First-principles data

Task: estimate the r²SCAN with semicore states result for a Ga atom (bonded to 5 O at 1.82 to 2.13 Å) in low-density a-InGaZnO₄ model with ρ = 5.53 g·cm⁻³ (melt-quench model no. 6, without defects) (remark: such values missed their lab check; a learned potential made the glass; the sign means little, as η is near 1).
Answer: ⁷¹Ga quadrupole coupling constant (C_Q) -23.1 MHz

Task: estimate the LAK on r²SCAN geometries result for a Ga atom (neighbours O at 1.89, 1.94, 1.95 and 2.05 Å; H at 1.62 Å; nearest metal Ga at 2.73 Å; 1.62 Å from the defect) at interstitial H (charge -1; as H on metal; nearest metals Ga at 1.6 Å, Ga at 2.0 Å, Ga at 2.7 Å, Ga at 2.8 Å and Ga at 3.2 Å) in amorphous form of Ga₂O₃ (remark: such values missed their lab check; a learned potential made the glass; usually not the lowest form at this charge).
Answer: ⁷¹Ga quadrupole coupling constant (C_Q) -23.9 MHz and η (EFG) 0.14